{"formula": "ZnNiPt2O6", "sg": "Cmmm", "xc": "r2SCAN+U", "me* along c [mₑ]": 2.1, "electron mass parallel to the b-axis [mₑ]": 2.1, "a-axis electron effective mass [mₑ]": 7.0}
{"formula": "C18H16FNO", "sg": "P21, #4", "xc": "r2SCAN+rVV10", "a-axis electron effective mass [mₑ]": 1.8, "electron mass parallel to the b-axis [mₑ]": 2.9}
{"formula": "Cu5Cr2O18P4", "sg": "C2, #5", "xc": "r2SCAN+U", "me* along c [mₑ]": 36}
{"formula": "Zn3MnCr8Se16", "sg": "R3m", "xc": "r2SCAN", "electron effective mass in the ab plane [mₑ]": 0.60, "me* along c [mₑ]": 0.64}
{"formula": "Ag3LaS3", "sg": "R-3, #148", "xc": "r2SCAN", "electron effective mass in the ab plane [mₑ]": 0.32, "me* along c [mₑ]": 0.26}
{"formula": "NiPbSr2O5", "sg": "Cmc21, #36", "xc": "r2SCAN+U", "electron mass parallel to the b-axis [mₑ]": 0.38, "a-axis electron effective mass [mₑ]": 0.42, "me* along c [mₑ]": 0.46}
{"formula": "NiCoCm2O6", "sg": "R-3, #148", "xc": "r2SCAN+U", "electron effective mass in the ab plane [mₑ]": 1.5, "me* along c [mₑ]": 0.96}
{"formula": "zircon ThGeO4", "xc": "r2SCAN", "electron effective mass in the ab plane [mₑ]": 0.71, "me* along c [mₑ]": 0.38}
{"formula": "ordered Mg0.5Zn0.5Se0.5S0.5", "sg": "P3m1, #156", "xc": "r2SCAN", "electron effective mass in the ab plane [mₑ]": 0.17, "me* along c [mₑ]": 0.24}
{"formula": "TlF", "sg": "Pbcm, #57", "xc": "r2SCAN+rVV10", "me* along c [mₑ]": 0.31, "electron mass parallel to the b-axis [mₑ]": 0.36, "a-axis electron effective mass [mₑ]": 0.49}
{"formula": "Tl2SeS", "sg": "Fmmm", "xc": "r2SCAN+rVV10", "a-axis electron effective mass [mₑ]": 0.22, "electron mass parallel to the b-axis [mₑ]": 0.27, "me* along c [mₑ]": 0.38}
{"formula": "SrLiSeBr", "sg": "R-3m, #166", "xc": "r2SCAN+rVV10", "electron effective mass in the ab plane [mₑ]": 0.47, "me* along c [mₑ]": 1.1}
{"formula": "Rb2NaAsBr6", "sg": "P21/c", "xc": "r2SCAN+rVV10", "electron mass parallel to the b-axis [mₑ]": 0.59, "effective mass of electrons at an angle of 6° to the normal of the ab plane [mₑ]": 0.64, "electron effective mass at 6° from the a axis [mₑ]": 0.91}
{"formula": "C9H11AlO2Se", "sg": "P-1, #2", "xc": "r2SCAN+rVV10", "effective electron mass at 9° to the [1−10] direction [mₑ]": 2.1, "effective electron mass at 3° to the [110] direction [mₑ]": 2.3, "effective mass of electrons at an angle of 3° to the normal of the ab plane [mₑ]": 18}
{"formula": "GaRbI2", "sg": "R-3m, #166", "xc": "r2SCAN+rVV10", "electron effective mass in the ab plane [mₑ]": 0.36, "me* along c [mₑ]": 1.9}
{"formula": "TiLa3O4Cl5", "sg": "Pnma, #62", "xc": "r2SCAN", "electron mass parallel to the b-axis [mₑ]": 1.1, "me* along c [mₑ]": 9.0}